{"formula": "intermetallic Ta2Nb5(110) slab", "sg": "I4/mmm", "case": "6.9 Å thick film", "xc": "r2SCAN meta-GGA", "surface energy [J m⁻²]": 2.3}
{"formula": "intermetallic Sc2Ga2Al", "sg": "P4/mbm", "case": "neutral vacant Al site, vs. pure elements, 30 atoms/cell", "xc": "DFT (PBEsol)", "defect formation enthalpy ΔH_f [eV]": 2.1}